Calculated properties

With r2SCAN+D3(BJ)-ATM, we obtain for the neutral Al vacancy (site 1 of 2) in ordered Al2Zr0.5Ti0.5O5 (space group Amm2, No. 38) (48-atom supercell, referenced to the pure elements) a formation energy E_f of 12.9 eV.

Calculations on a neutral Bi self-interstitial in Ti2BiNaO6 (space group P4mm, No. 99) (30-atom supercell, referenced to the pure elements) with PBEsol yield a formation energy E_f of 4.7 eV.

With r2SCAN-L, we obtain for a neutral Te vacancy (site 4 of 4) in W2TiMoTe8 (space group P-6m2) (36-atom cell, from the pure elements) (remark: doubtful: it includes the strain energy of another functional's geometry) a formation energy E_f of 0.3 eV.

Calculations on the neutral S vacancy (6-fold site) in TiK2S3 (space group C2/c, No. 15) (24-atom supercell, referenced to the pure elements) with LAK (remark: doubtful: it includes the strain energy of another functional's geometry) yield a formation energy E_f of 3.1 eV.